Simulation summary

Calculations on an O atom (bonded to 4 In; 3.69 Å from the defect) at an O vacancy holding two H (charge +2; as one H on metal and a hydroxyl; the missing O was bonded to 2 In and 2 Zn; nearest metals Zn at 1.9 Å, In at 2.1 Å, Zn at 2.6 Å, In at 3.0 Å and In at 3.6 Å) in amorphous In-Zn oxide (In:Zn = 1:1) with HSE06 on r²SCAN geometries (remark: such values missed their lab check; a learned potential made the glass) yield a ¹⁷O quadrupole coupling C_Q (eQV_zz/h) of -2.67 MHz.
With r2SCAN, we obtain for an O atom (bonded to 2 Ga and 1 Zn; 2.31 Å from the defect) at interstitial H (charge -1; as a hydroxyl; nearest metals Ga at 2.3 Å, Ga at 2.3 Å, Zn at 3.0 Å, Ga at 3.0 Å and Ga at 3.1 Å) in amorphous gallium zinc oxide with an atomic Ga:Zn ratio of 5:1 (remark: such values missed their lab check; a learned potential made the glass; the structure isn't a minimum in HSE06; metals trap two of the electrons) a ¹⁷O quadrupole coupling C_Q (eQV_zz/h) of 5.53 MHz and an asymmetry ηQ of the quadrupole coupling tensor of 0.61.
Calculations on an O atom (bonded to 1 In and 3 Zn; 2.79 Å from the defect) at an O vacancy holding two H (charge 0; as one H on metal and a hydroxyl; the missing O was bonded to 3 In; nearest metals In at 2.0 Å, In at 2.2 Å, In at 2.3 Å, Zn at 3.0 Å and In at 3.2 Å) in amorphous InGaZnO4 (a-InGaZnO4) with HSE06 on r²SCAN geometries (remark: such values missed their lab check; a learned potential made the glass; includes a lasting rearrangement of the glass) yield a ¹⁷O quadrupole coupling C_Q (eQV_zz/h) of -0.92 MHz.
With LAK on r²SCAN geometries, we obtain for an O atom (bonded to 1 Ga and 3 Zn; to 1 Ga and 2 Zn without the defect; 3.02 Å from the defect) at an O vacancy holding two H (charge 0; as two H on metals; the missing O was bonded to 2 Ga and 1 Zn; nearest metals Ga at 1.7 Å, Ga at 2.9 Å, Ga at 3.1 Å, Zn at 3.6 Å and Ga at 3.7 Å) in amorphous gallium zinc oxide with an atomic Ga:Zn ratio of 1:1 (remark: such values missed their lab check; a learned potential made the glass; includes a lasting rearrangement of the glass) a ¹⁷O quadrupole coupling C_Q (eQV_zz/h) of 2.96 MHz.
With LAK on r²SCAN geometries, we obtain for an O atom (bonded to 3 In and 1 Zn; to 2 In and 1 Zn without the defect; 3.04 Å from the defect) at an O vacancy (charge +2; the missing O was bonded to 3 In; nearest metals In at 2.1 Å, In at 2.5 Å, In at 2.8 Å, Zn at 3.0 Å and Zn at 3.3 Å) in amorphous indium zinc oxide with an atomic In:Zn ratio of 2:1 (remark: such values missed their lab check; a learned potential made the glass; includes a lasting rearrangement of the glass; the sign means little, as η is near 1) a ¹⁷O quadrupole coupling C_Q (eQV_zz/h) of 1.85 MHz.
Calculations on an O atom (bonded to 4 Zn; 3.02 Å from the defect) at two interstitial H from a split H2 (charge 0; as one H on metal and a hydroxyl; the metals nearest to either H are Zn at 1.7 Å, Zn at 1.7 Å, Zn at 2.3 Å, Zn at 2.4 Å and Zn at 2.6 Å) in amorphous In-Zn oxide (In:Zn = 1:5) with r2SCAN (remark: such values missed their lab check; a learned potential made the glass) yield a ¹⁷O quadrupole coupling C_Q (eQV_zz/h) of 2.89 MHz and an asymmetry ηQ of the quadrupole coupling tensor of 0.45.
Calculations on an O atom (bonded to 2 In and 2 Zn; 3.31 Å from the defect) at interstitial H (charge -1; as H on metal; nearest metals Zn at 1.6 Å, In at 1.9 Å, Zn at 2.7 Å, Zn at 3.0 Å and Zn at 3.1 Å) in amorphous indium zinc oxide with an atomic In:Zn ratio of 1:3 with HSE06 on r²SCAN geometries (remark: such values missed their lab check; a learned potential made the glass; usually not the lowest form at this charge) yield a ¹⁷O quadrupole coupling C_Q (eQV_zz/h) of 2.03 MHz.
Calculations on an O atom (bonded to 2 In and 1 Ga; 2.77 Å from the defect) at an O vacancy holding two H (charge 0; as two H on metals; the missing O was bonded to 2 In and 2 Ga; nearest metals Ga at 2.2 Å, Ga at 2.2 Å, In at 2.3 Å, In at 2.8 Å and In at 3.4 Å) in amorphous indium gallium oxide with an atomic In:Ga ratio of 1:1 with LAK on r²SCAN geometries (remark: such values missed their lab check; a learned potential made the glass; the sign means little, as η is near 1) yield a ¹⁷O quadrupole coupling C_Q (eQV_zz/h) of -4.17 MHz.
With HSE06 on r²SCAN geometries, we obtain for an O atom (of a hydroxyl; neighbours Zn at 1.95 Å (which has 4 O), In at 2.26 Å (5 O), In at 2.47 Å (7 O); H at 0.972 Å; 0.97 Å from the defect) at interstitial H (charge -1; as a hydroxyl; nearest metals Zn at 2.6 Å, In at 2.8 Å, Ga at 2.8 Å, In at 2.8 Å and Zn at 2.9 Å) in amorphous 3:1:2 indium-gallium-zinc oxide (remark: such values missed their lab check; a learned potential made the glass; it may ionize in a larger cell; metals trap two of the electrons, and in HSE06 such forms are almost never as stable as charge +1) a ¹⁷O quadrupole coupling C_Q (eQV_zz/h) of -6.99 MHz and an asymmetry ηQ of the quadrupole coupling tensor of 0.14.
With LAK on r²SCAN geometries, we obtain for an O atom (bonded to 1 In, 1 Ga and 1 Zn; 3.11 Å from the defect) at an O vacancy holding one H (charge +1; as H on metal; the missing O was bonded to 1 In, 1 Ga and 2 Zn; nearest metals Zn at 1.9 Å, Zn at 1.9 Å, In at 2.2 Å, Ga at 2.5 Å and Ga at 3.6 Å) in amorphous In-Ga-Zn oxide (In:Ga:Zn = 1:4:1) (remark: such values missed their lab check; a learned potential made the glass) a ¹⁷O quadrupole coupling C_Q (eQV_zz/h) of 4.68 MHz.
With HSE06 on r²SCAN geometries, we obtain for an O atom (bonded to 3 In and 1 Ga at 1.97 to 2.34 Å) in amorphous indium gallium oxide with an atomic In:Ga ratio of 3:1 (undefected host, quenched structure no. 8) (remark: such values missed their lab check; a learned potential made the glass; the sign means little, as η is near 1) a ¹⁷O quadrupole coupling C_Q (eQV_zz/h) of -2.13 MHz.
Calculations on an O atom (bonded to 1 In, 1 Ga and 1 Zn; 3.99 Å from the defect) at an O vacancy holding two H (charge +2; as one H on metal and a hydroxyl; the missing O was bonded to 2 In and 2 Zn; nearest metals In at 2.1 Å, In at 2.2 Å, Zn at 2.6 Å, Zn at 3.1 Å and Zn at 3.2 Å) in amorphous In-Ga-Zn oxide (In:Ga:Zn = 2:1:3) with LAK on r²SCAN geometries (remark: such values missed their lab check; a learned potential made the glass) yield a ¹⁷O quadrupole coupling C_Q (eQV_zz/h) of 5.30 MHz.